{"formula": "NbPdPt2", "sg": "Pmmn, orthorhombic", "xc": "r2SCAN meta-GGA", "EFG V_zz (Pt) [×10²¹ V/m²]": -3.52, "platinum electric field gradient (EFG) asymmetry parameter": 0.17}
{"formula": "SiC(111)B (F-43m)/BP(111)A junction, lattice match 3", "xc": "r2SCAN+rVV10", "interfacial dipole [eV]": -0.40}
{"formula": "HfS2", "sg": "R-3m", "case": "Gd on Hf's site, in the growth that favours it most", "xc": "r2SCAN+rVV10 with HSE06 band edges", "formation energy (E_F = E_g/2) [eV]": 1.20}
{"formula": "Sr3Ca2Ir", "sg": "C2/c", "xc": "r2SCAN+rVV10", "absolute value of eQV_zz/h at the iridium nucleus [MHz]": 80.0, "highest nuclear quadrupole resonance frequency of iridium [MHz]": 40.0}
{"formula": "HfSi2(010)/AlN(11-20) junction", "xc": "r2SCAN+rVV10", "remark": "this method failed a lab check: work of separation", "work of separation [J m-2]": 2.97}
{"formula": "S2Sr3Te", "sg": "Immm, orthorhombic", "case": "gadolinium-for-strontium substitution, most favourable growth environment for this defect, position 4i, (x, y, z) = (0, 0, 0.32)", "xc": "r2SCAN+rVV10 with HSE06 band edges", "remark": "further charges may be stable", "formation energy (E_F = E_g/2) [eV]": -0.39}
{"formula": "maricite-type AgMgO4V", "case": "silicon-for-vanadium substitution", "xc": "r2SCAN with HSE06 band edges", "remark": "further charges may be stable", "lower bound on the Huang–Rhys factor S for electron capture in charge state 0": 11.3}
{"formula": "Cl6PuRbSc", "sg": "P-31c, trigonal", "xc": "r2SCAN+rVV10 shifted to the HSE06 gap", "α at 589 nm (direct transitions only) [per μm]": 8.5, "η_max of an ideal 0.5 μm thick solar cell (direct transitions only) [%]": 24.4}